{"formula": "Pt2Mo-type VNi2", "sg": "Immm", "case": "+1.5% shear strain between [010] and [100]", "xc": "GGA-PBEsol", "density of states within about 0.2 eV of the Fermi level [states/eV per atom]": 0.857, "mean Fermi velocity [10⁵ m/s]": 3.492, "energy relative to the unstrained cell [meV/atom]": 1.139, "shear stress [GPa]": 2.202}
{"formula": "CO₂", "sg": "C2/c", "case": "under an applied pressure of 6 GPa", "xc": "r2SCAN+D3(BJ)", "hole mass (harmonic mean over directions) [m_e]": 2.533}
{"formula": "Y₄HfZr₃O₁₄", "sg": "R-3m", "xc": "SevenNet-0+D3(BJ) (machine-learned potential)", "elastic constant C44 [GPa]": 89.80, "Poisson's ratio (Hill average)": 0.289, "longitudinal speed of sound in a polycrystal [km/s]": 6.929, "transverse speed of sound in a polycrystal [km/s]": 3.775, "elastic Debye temperature [K]": 529.9}
{"formula": "RbLiIrF6", "sg": "P312", "xc": "SevenNet-0 (machine-learned potential)", "shear modulus (Hill average) [GPa]": 9.98, "Young's modulus (Hill average) [GPa]": 26.60, "elastic constant C11 [GPa]": 42.31, "elastic constant C12 [GPa]": 23.38, "elastic constant C13 [GPa]": 17.93, "elastic constant C33 [GPa]": 36.75}
{"formula": "ZrTi₂WC₄", "sg": "C2/m", "xc": "HISS", "volume [Å³ per atom]": 10.6}
{"formula": "SrCaB₄C₄", "sg": "P4/mcc", "xc": "r²SCAN", "calculated band gap [eV]": 0.63}
{"formula": "Ti6CSe2", "sg": "C2/m", "case": "-3.6% biaxial strain in the (001) plane", "xc": "LDA", "density of states within about 0.2 eV of the Fermi level [states/eV per atom]": 0.658}
{"formula": "Zr₃RuZn₂", "sg": "I4/mmm", "case": "I4/mmm ordered phase, 67% dissimilar pairs", "xc": "r²SCAN", "density of states within about 0.4 eV of the Fermi level [states/eV per atom]": 0.560, "energy relative to the P4/mmm order [meV/atom]": 49.22}
{"formula": "RhPt6Ag3", "sg": "P3m1", "xc": "r²SCAN", "volume [Å³ per atom]": 15.7}
{"formula": "TaRu₄NiAl₂", "sg": "R-3m", "xc": "r²SCAN", "formation energy [eV per atom]": -0.53}
{"formula": "MgZnHg₄Te₆", "sg": "Cm", "xc": "r2SCANh", "calculated band gap [eV]": 0.81}
{"formula": "TaNbWMo", "sg": "P4₂22", "xc": "PET-OMat-S (machine-learned potential)", "bulk modulus [GPa]": 225}